| Compound | Symmetry | Case | Functional | Remark | Result |
|---|---|---|---|---|---|
| trigonal Mn-Fe-Ni compound MnFe<sub>2</sub>Ni (11-20) surface | P3m1 | d<sub>slab</sub> = 4.9 Å | r2SCAN+rVV10 | - | mean density of states in a window of roughly ±0.2 eV centred on E<sub>F</sub> 0.700 states/eV per atom; near-E<sub>F</sub> spin polarization -51.28 %; largest local spin magnetic moment μ<sub>spin</sub> 4.204 Bohr magnetons |
| tetragonal Mg-Y-Ag compound MgY<sub>2</sub>Ag (110) surface | P4/mmm | d<sub>slab</sub> = 13.0 Å | HISS | - | mean density of states in a window of roughly ±0.2 eV centred on E<sub>F</sub> 0.818 states/eV per atom |
| tungsten ruthenium silicide WRu<sub>2</sub>Si | - | (110) film, ~8 Å thick, indexed on the ordered crystal's axes, outermost Ru replaced by Co | HISS | - | mean density of states in a window of roughly ±0.2 eV centred on E<sub>F</sub> 0.386 states/eV per atom |
| rhombohedral Hf<sub>2</sub>CSe (11-20) surface | R3m | d<sub>slab</sub> = 10.1 Å | vdW-DF3-opt2 | - | mean density of states in a window of roughly ±0.2 eV centred on E<sub>F</sub> 0.386 states/eV per atom |
| rhombohedral Ir-Co-Pt compound Ir<sub>2</sub>CoPt | R3m | - | DFT-PBEsol | - | mean density of states in a window of roughly ±0.2 eV centred on E<sub>F</sub> 1.134 states/eV per atom; ⟨v<sub>F</sub>⟩ 4.161 10⁵ m/s; near-E<sub>F</sub> spin polarization -17.54 %; largest local spin magnetic moment μ<sub>spin</sub> 1.638 Bohr magnetons |
| yttrium hypocarbide (Y<sub>2</sub>C) | - | (10-11) film, t ≈ 9 Å, outermost Y atoms replaced with Lu | DFT-HSE06 | - | mean density of states in a window of roughly ±0.2 eV centred on E<sub>F</sub> 0.620 states/eV per atom |
| dicobalt germanide (Co<sub>2</sub>Ge) | - | (100) film, thickness t ≈ 7 Å | DFT-PBEsol | - | mean density of states in a window of roughly ±0.2 eV centred on E<sub>F</sub> 1.273 states/eV per atom; near-E<sub>F</sub> spin polarization -60.52 %; largest local spin magnetic moment μ<sub>spin</sub> 1.391 Bohr magnetons |
| tetragonal Ir-In compound IrIn<sub>2</sub> (100) surface | I4/mcm | d<sub>slab</sub> = 12.8 Å | DFT (LDA) | - | mean density of states in a window of roughly ±0.2 eV centred on E<sub>F</sub> 0.535 states/eV per atom |
| monoclinic Ca-Mg-Au-Al compound CaMgAuAl (110) surface | C2/m | d<sub>slab</sub> = 8.1 Å | DFT-HSE06 | - | mean density of states in a window of roughly ±0.2 eV centred on E<sub>F</sub> 0.440 states/eV per atom |
| monoclinic Ir-Rh-Co compound Ir<sub>8</sub>Rh<sub>2</sub>Co (001) surface | C2/m | d<sub>slab</sub> = 5.8 Å | DFT-HSE06 | - | mean density of states in a window of roughly ±0.2 eV centred on E<sub>F</sub> 0.631 states/eV per atom; near-E<sub>F</sub> spin polarization -6.52 %; largest local spin magnetic moment μ<sub>spin</sub> 2.370 Bohr magnetons |
| Sc4IrNi2 | R-3m | (0001) surface, 21.5 Å film | mBEEF | - | mean density of states in a window of roughly ±0.2 eV centred on E<sub>F</sub> 0.500 states/eV per atom |
| monoclinic calcium platinum silicide Ca<sub>3</sub>Pt<sub>4</sub>Si<sub>2</sub> (010) surface | C2/m | d<sub>slab</sub> = 4.2 Å | r2SCAN+SOC | - | mean density of states in a window of roughly ±0.2 eV centred on E<sub>F</sub> 0.446 states/eV per atom |
| Zr4VN4 | I4/m | (110) surface, 9.8 Å film | rev-vdW-DF2 | - | mean density of states in a window of roughly ±0.2 eV centred on E<sub>F</sub> 0.464 states/eV per atom |
| Ca5RhPd4 | P4/mmm | (110) surface, 9.9 Å film | DFT-HSE06 | - | mean density of states in a window of roughly ±0.2 eV centred on E<sub>F</sub> 0.330 states/eV per atom |
| orthorhombic Y-Cu compound Y<sub>3</sub>Cu<sub>2</sub> (100) surface | Cmmm | d<sub>slab</sub> = 6.6 Å | optB88-vdW | - | mean density of states in a window of roughly ±0.2 eV centred on E<sub>F</sub> 1.403 states/eV per atom |
| MgTiAu4 | - | (010) film, about 9 Å thick ({001} on the underlying tetragonal axes), with Hg for the outermost Au | DFT-PBEsol | - | mean density of states in a window of roughly ±0.2 eV centred on E<sub>F</sub> 0.802 states/eV per atom |
| tetragonal La-Ir-In compound LaIr<sub>2</sub>In<sub>2</sub> (100) surface | I4/mmm | d<sub>slab</sub> = 8.6 Å | DFT-r2SCAN | - | mean density of states in a window of roughly ±0.2 eV centred on E<sub>F</sub> 0.608 states/eV per atom |
| Pt4GaSn | P4/mmm | (101) surface, 13.7 Å film | DFT-r2SCAN | doubtful | mean density of states in a window of roughly ±0.2 eV centred on E<sub>F</sub> 0.418 states/eV per atom |
| tetragonal Hf-Nb-Ag compound HfNbAg | P4/nmm | - | OFR2 | - | mean density of states in a window of roughly ±0.2 eV centred on E<sub>F</sub> 0.798 states/eV per atom |
| ScHfAg | - | (001) film, about 12 Å thick ({001} on the underlying tetragonal axes), with Y for the outermost Sc | DFT-HSE06 | - | mean density of states in a window of roughly ±0.2 eV centred on E<sub>F</sub> 1.055 states/eV per atom |
| Cr2B | I4/mcm | (100) surface, 5.1 Å film | PBEsol+SOC | doubtful: the result may owe much to the strain of another method's geometry | mean density of states in a window of roughly ±0.2 eV centred on E<sub>F</sub> 0.747 states/eV per atom; largest local spin magnetic moment μ<sub>spin</sub> 3.112 Bohr magnetons |
| Pd2NiF8 | C2/m | (100) surface, 4.5 Å film | LDA+SOC | not the ground state | mean density of states in a window of roughly ±0.2 eV centred on E<sub>F</sub> 1.017 states/eV per atom; largest local spin magnetic moment μ<sub>spin</sub> 0.734 Bohr magnetons; largest orbital moment magnitude on any atom 0.086 Bohr magnetons |
| In | P63/m | (11-20) surface, 8.8 Å film | DFT-HSE06 | doubtful | mean density of states in a window of roughly ±0.2 eV centred on E<sub>F</sub> 0.341 states/eV per atom |
| 4H-metallic silver (10-11) surface | P6<sub>3</sub>/mmc | d<sub>slab</sub> = 9.0 Å | r2SCAN+D3(BJ) | - | mean density of states in a window of roughly ±0.2 eV centred on E<sub>F</sub> 0.289 states/eV per atom |